{"compound": "gas-phase dissociative ionization e⁻ + ScCp → Sc⁺ + Cp + 2 e⁻", "method": "r2SCAN-D4//ωB97X-D3(BJ)", "remark": "not checked against measurements; an electronic state is unsure", "minimum energy thermochemically required for the reaction at 0 K [eV]": 10.07}
{"compound": "gas-phase dissociative electron attachment e⁻ + SnH2(PMe3) → SnH2⁻ + PMe3", "method": "ωB97M-V//ωB97X-D3(BJ)", "remark": "not checked against measurements", "minimum energy thermochemically required for the reaction at 0 K [eV]": -0.02}
{"compound": "gas-phase DEA channel IrF₃(OH) + e⁻ → IrF₃ + OH⁻", "method": "ωB97M-V//ωB97X-D3(BJ)", "remark": "not checked against measurements", "minimum energy thermochemically required for the reaction at 0 K [eV]": 1.43}
{"compound": "the gas-phase dissociative ionization e⁻ + AlMe(tBu) → AlMe + tBu⁺ + 2 e⁻", "method": "ωB97M-V//ωB97X-D3(BJ)", "remark": "not checked against measurements", "minimum energy thermochemically required for the reaction at 0 K [eV]": 7.81}
{"compound": "process BiCl₂(g) + e⁻ → BiCl(g) + Cl⁺(g) + 2e⁻", "method": "B2GP-PLYP-D3(BJ)//ωB97X-D3(BJ)", "remark": "not checked against measurements", "minimum energy thermochemically required for the reaction at 0 K [eV]": 15.60}
{"compound": "the gas-phase dissociative electron attachment e⁻ + TaF4(OiPr) → TaF4 + OiPr⁻", "method": "ωB97M-V//ωB97X-D3(BJ)", "remark": "not checked against measurements", "minimum energy thermochemically required for the reaction at 0 K [eV]": 2.97}
{"compound": "the gas-phase dissociative ionization e⁻ + PtOBr2 → PtBr2 + O⁺ + 2 e⁻", "method": "r2SCAN-D4//ωB97X-D3(BJ)", "remark": "not checked against measurements; a ground state's spin is unsure", "minimum energy thermochemically required for the reaction at 0 K [eV]": 16.67}
{"compound": "reaction Ge₂H₄(g) + e⁻ → GeH₂GeH(g) + H⁻(g)", "system": "parent molecule: digermene", "method": "ωB97M-V//ωB97X-D3(BJ)", "remark": "not checked against measurements", "minimum energy thermochemically required for the reaction at 0 K [eV]": 1.94}
{"compound": "the gas-phase dissociative electron attachment e⁻ + IrCp(C4H6) → Ir(C4H6)⁻ + Cp", "system": "ligand: butadiene", "method": "r2SCAN-D4//ωB97X-D3(BJ)", "remark": "not checked against measurements", "minimum energy thermochemically required for the reaction at 0 K [eV]": 4.15}
{"compound": "gas-phase EI fragmentation Ga(O₂CH)₃ + e⁻ → [O₂CH]⁺ (rearrangement ion) + Ga(O₂CH)₂ + 2e⁻", "method": "ωB97M-V//ωB97X-D3(BJ)", "remark": "not checked against measurements", "minimum energy thermochemically required for the reaction at 0 K [eV]": 12.08}
{"compound": "process RhCl(PF₃)₂(g) + e⁻ → Rh(PF₃)₂(g) + Cl⁺(g) + 2e⁻", "method": "ωB97M-V//ωB97X-D3(BJ)", "remark": "not checked against measurements", "minimum energy thermochemically required for the reaction at 0 K [eV]": 16.63}
{"compound": "gas-phase dissociative ionization e⁻ + BCl2(NEt2) → BCl2 + NEt2⁺ (rearranged) + 2 e⁻", "method": "B2GP-PLYP-D3(BJ)//ωB97X-D3(BJ)", "remark": "not checked against measurements", "minimum energy thermochemically required for the reaction at 0 K [eV]": 10.41}
{"compound": "the gas-phase dissociative ionization e⁻ + Me2CO → CH3CO⁺ + CH3 + 2 e⁻", "system": "parent molecule: acetone", "method": "CCSD(T)//ωB97X-D3(BJ)", "minimum energy thermochemically required for the reaction at 0 K [eV]": 10.49}
{"compound": "Ti(SiH₃)₃⁺ (rearranged structure) + SiH₃⁻ ion-pair channel of electron collisions with Ti(SiH₃)₄ in the gas phase", "method": "r2SCAN-D4//ωB97X-D3(BJ)", "remark": "not checked against measurements", "minimum energy thermochemically required for the reaction at 0 K [eV]": 6.09}
{"compound": "reaction ZrF₂Cl₂(g) + e⁻ → ZrFCl₂(g) + F⁻(g)", "method": "CCSD(T)//ωB97X-D3(BJ)", "remark": "not checked against measurements", "minimum energy thermochemically required for the reaction at 0 K [eV]": 3.25}
{"compound": "process e⁻ + WF(OH) → WF⁻ + OH (DEA, gas phase)", "method": "ωB97M-V//ωB97X-D3(BJ)", "remark": "not checked against measurements; a ground state's spin is unsure", "minimum energy thermochemically required for the reaction at 0 K [eV]": 4.24}
{"compound": "the gas-phase dissociative ionization e⁻ + GaCl(NEt2) → Ga(NEt2)⁺ + Cl + 2 e⁻", "method": "B2GP-PLYP-D3(BJ)//ωB97X-D3(BJ)", "remark": "not checked against measurements", "minimum energy thermochemically required for the reaction at 0 K [eV]": 9.73}
{"compound": "the gas-phase ion-pair formation e⁻ + Ru(OH)3 → Ru(OH)2⁺ + OH⁻ + e⁻", "method": "PBE0-D3(BJ)//ωB97X-D3(BJ)", "remark": "not checked against measurements; a ground state's spin is unsure", "minimum energy thermochemically required for the reaction at 0 K [eV]": 10.00}
{"compound": "dissociative ionization of gaseous FeF₂(CO)₄ to FeF₂(CO)₃⁺ + CO + 2e⁻ by electron impact", "method": "B2GP-PLYP-D3(BJ)//ωB97X-D3(BJ)", "remark": "not checked against measurements; a ground state's spin is unsure", "minimum energy thermochemically required for the reaction at 0 K [eV]": 8.80}
{"compound": "gas-phase dissociative ionization e⁻ + Ti(C5Me5) → Ti⁺ + C5Me5 + 2 e⁻", "method": "PBE0-D3(BJ)//ωB97X-D3(BJ)", "remark": "not checked against measurements; a ground state's spin is unsure", "minimum energy thermochemically required for the reaction at 0 K [eV]": 9.97}
{"compound": "gas-phase dissociative electron attachment e⁻ + TeHEt → TeH⁻ + C2H5", "method": "CCSD(T)//ωB97X-D3(BJ)", "remark": "not checked against measurements", "minimum energy thermochemically required for the reaction at 0 K [eV]": 0.12}
{"compound": "gas-phase dissociative electron attachment e⁻ + GaMe2(Me-amd) → GaMe(Me-amd) + CH3⁻", "system": "Me-amd: N,N'-dimethylacetamidinato", "method": "r2SCAN-D4//ωB97X-D3(BJ)", "remark": "not checked against measurements", "minimum energy thermochemically required for the reaction at 0 K [eV]": 3.17}
{"compound": "gas-phase dissociative electron attachment e⁻ + Zr(OiPr)3 → Zr(OiPr)2⁻ + OiPr", "method": "ωB97M-V//ωB97X-D3(BJ)", "remark": "not checked against measurements", "minimum energy thermochemically required for the reaction at 0 K [eV]": 4.54}
{"compound": "gas-phase dissociative electron attachment e⁻ + SiCl3(Me-amd) → SiCl3 + Me-amd⁻", "system": "Me-amd: N,N'-dimethylacetamidinato", "method": "B2GP-PLYP-D3(BJ)//ωB97X-D3(BJ)", "remark": "not checked against measurements", "minimum energy thermochemically required for the reaction at 0 K [eV]": 2.68}